Computed values

LuMo2FeO8 [P1, #1] by DFT-r2SCAN → highest spin moment of any atom 3.660 μ_B
V3Sb2 [R-3m], +1% biaxial strain in the (0001) plane by DFT-r2SCAN → D(E) averaged from about 0.2 eV below to about 0.2 eV above EF 0.816 states/eV per atom, strain energy per atom 3.104 meV atom⁻¹, average in-plane stress (tensile positive) 2.728 GPa
AgNiAsBr [R3m, #160], at 1.5 GPa by DFT-PBE → D(E) averaged from about 0.2 eV below to about 0.2 eV above EF 0.647 states/eV per atom, mean Fermi velocity ⟨vF⟩ 3.320 10⁵ m/s
RbSr3AsSe2 [P4/mmm, #123], -2% biaxial strain in the (001) plane by DFT-r2SCAN → average volume per atom 36 Å³ per atom